DFT results

According to HSE06, a B_Ga-Cd_Ga pair in hexagonal GaN (charge 0, spin 1/2, about C1 symmetry, nucleus: Ga with 4 N at 1.94 to 2.00 Å, 3.28 Å from the atom with the most spin) (remark: the isotropic part lacks core polarization) has a principal value of A(⁶⁹Ga) closest to zero of -12.0 MHz, a ⁶⁹Ga principal hyperfine coupling constant (second largest in magnitude) of -13.2 MHz and a ⁶⁹Ga A-tensor eigenvalue of largest magnitude of -13.8 MHz.